First-principles data

Q: What does SCAN give for tetragonal Ba₅Bi₂OTe [P4/mmm]?
A: The heat of formation is -1.72 eV atom⁻¹.

Task: estimate the r²SCAN result for rhombohedral NiO₃V [R3̄].
Answer: heat of formation -2.02 eV atom⁻¹